HfSeTe, sheet, +2.4% biaxial strain in its plane
functional: HSE03
remark: doubtful
electron affinity: 4.65 eV

In1 S1 Sb1 Te2, sheet
functional: HSEsol
remark: doubtful
electron affinity: 4.87 eV

Br6 Gd1 La1, sheet, using the GdYBr6 cell parameters
functional: HSE06
electron affinity: 3.20 eV

Bi2 Se3, sheet
functional: PBEsol
electron affinity: 5.12 eV

SnPbSSe, sheet, +0.75% biaxial strain in its plane
functional: LDA
remark: doubtful
electron affinity: 3.16 eV

InSbSe3, sheet
functional: LDA
remark: doubtful
electron affinity: 5.21 eV

GeSnI4, sheet
functional: SCAN
electron affinity: 3.96 eV

Ge1 S1, sheet
functional: PBEsol
electron affinity: 3.33 eV

HfSn3Se6S2, sheet
functional: PBE0@PBE
electron affinity: 5.32 eV

S1 Se1 Sn1, sheet
functional: PBE
remark: doubtful
electron affinity: 5.80 eV

S2 Zr1, sheet, ε = +1.5% along the shortest lattice translation, zero transverse strain
functional: r2SCAN
electron affinity: 5.20 eV

Bi1 In1 Sb2 Te6, sheet
functional: r2SCAN
remark: doubtful
electron affinity: 4.54 eV

ordered MoS0.5Se1.5, sheet
functional: PBE
remark: doubtful
electron affinity: 4.17 eV

S4 Sn1 Zr1, sheet, +0.5% in-plane biaxial strain
functional: HSE06@PBE
electron affinity: 6.00 eV

Hf1 S2 Se2 Zr1, sheet, +2% in-plane biaxial strain
functional: PBEsol
electron affinity: 5.26 eV

SnS2, sheet
functional: PBE
electron affinity: 5.24 eV

F1 Tl1, sheet
functional: HSE06@PBE
electron affinity: 2.08 eV

ordered W0.5Mo0.5S2, sheet
functional: r2SCAN
electron affinity: 4.27 eV

ordered SnS0.5Se1.5, sheet
functional: r²SCAN+rVV10
remark: doubtful
electron affinity: 5.19 eV

HfZr2S6, sheet, +3% uniaxial strain in its plane, at right angles to a shortest lattice vector, other dimensions held
functional: HSE06@PBE
electron affinity: 4.75 eV

H2 O2 Zn1, sheet
functional: HSE06
electron affinity: 1.33 eV

S3 Se3 Sn2 Ti1, sheet, uniaxial ε = -1% along the shortest lattice translation
functional: SCAN
remark: doubtful
electron affinity: 6.05 eV

Ge1 Se1, sheet
functional: LDA
remark: doubtful
electron affinity: 3.72 eV

Au1 Br1, sheet
functional: TPSS
electron affinity: 3.30 eV

Ge1 S1 Se1, sheet, using the SnSSe cell parameters
functional: LDA
electron affinity: 6.23 eV

Ge1 S6 Ta1 V1, sheet, ΔL/L0 = +6% along the in-plane direction orthogonal to a shortest lattice vector, other dimensions clamped
functional: PBE
electron affinity: 5.60 eV

ordered As2Se1.5S1.5, sheet
functional: PBE
remark: doubtful
electron affinity: 3.69 eV

W2SnS5Se, sheet
functional: PBE
remark: doubtful
electron affinity: 5.26 eV

Cu2WS2Se2, sheet, -0.8% biaxial strain in its plane
functional: LDA
remark: doubtful
electron affinity: 4.38 eV

Pd2 S2 Se1 Te1, sheet, -1% in-plane biaxial strain
functional: PBE0@PBE
remark: doubtful
electron affinity: 3.52 eV

Bi1 Sb1 Se1 Te2, sheet
functional: LDA
remark: doubtful
electron affinity: 4.93 eV

MgCdCl4, sheet, +2% uniaxial strain in its plane, at right angles to a shortest lattice vector
functional: HSE06@PBE
electron affinity: 3.15 eV